Simulation summary

## C<sub>2</sub>InSiTi<sub>4</sub> (space group P-6m2, #187)
HSE06 results
remark: doubtful: it includes the strain energy of another functional's geometry
formation energy: -0.86 eV per atom

## MnO<sub>3</sub>Pb<sub>2</sub> (space group Immm, #71)
r2SCAN+rVV10 results
remark: not the ground state
formation energy: -1.34 eV per atom

## AsGaIn<sub>3</sub>N<sub>2</sub>Sb (space group Cm, #8)
PBEsol results
formation energy: 0.04 eV per atom

## AlGa<sub>3</sub>N<sub>2</sub>Sb<sub>2</sub> (space group Pmm2, #25)
HSE06 results
formation energy: -0.01 eV per atom

## AgMg<sub>2</sub>Pd (space group P4/mmm, #123)
r2SCAN results
formation energy: -0.48 eV per atom

## Ga4AlP4Sb (space group Imm2)
LDA results
remark: doubtful: it includes the strain energy of another functional's geometry
formation energy: -0.36 eV per atom

## MgSi<sub>4</sub> (space group I4/m, #87)
MACE-MPA-0 (machine-learned potential) results
formation energy: 0.28 eV per atom

## Al<sub>6</sub>ScZr<sub>2</sub> (space group P6/mmm, #191)
SCAN+rVV10 results
remark: doubtful: it includes the strain energy of another functional's geometry
formation energy: -0.50 eV per atom

## MnFe3Ag2Al6 (space group I4mm)
r2SCAN results
remark: doubtful
formation energy: -0.18 eV per atom

## S<sub>6</sub>Te<sub>2</sub>Zr (space group C2/m, #12)
PET-OMat-S+D3(BJ) (machine-learned potential) results
formation energy: -0.58 eV per atom

## Ti2CuC (space group P63/mmc)
MS-B86bl results
formation energy: -0.44 eV per atom

## Hf2SnTiO8 (space group Cmm2)
LAK results
remark: doubtful: it includes the strain energy of another functional's geometry
formation energy: -3.30 eV per atom